When a (110)-oriented Al2SiSe surface in No. 122 (film 6.0 angstroms in thickness) is calculated with DFT (LDA) (remark: doubtful: it includes the strain energy of another functional's geometry), the surface energy σ is 0.9 J/m2.
When Mn substituting for Sc (site 1 of 3) in Sc5IrZn4 in P4/mmm (1 in 20) is calculated with DFT-r2SCAN (remark: doubtful), the net spin magnetic moment per cell is 3.204 Bohr magnetons.
When Y substituting for Ca in CaRuO3 in P6322 (1 in 6) is calculated with DFT-PBEsol, the substitutional energy is -1.7 eV.
We ran PET-OMat-S (machine-learned potential) on the (001) surface of Cr2Fe5 intermetallic in No. 139 (film 9.6 angstroms in thickness) and found that its surface energy σ is 2.9 J/m2.